Computed values

* phenol adsorbed on Ir(111), with a quarter layer of O in fcc hollows (2×2), coverage 0.98 per nm², intact: rev-vdW-DF2 (remark: a bond of the surface opens) shortest C-O bond length between adsorbate and surface 1.39 Å
* hydroxylated α-Al2O3(0001) (15.3 bridging OH per nm²) with adsorbed CF2, coverage 0.73 per nm², intact: r²SCAN+rVV10 shortest C-O bond length between adsorbate and surface 1.57 Å, minimum H-bond length, surface O-H···F (H···acceptor distance) 2.20 Å, maximum adsorption-induced C–F bond length change 0.090 Å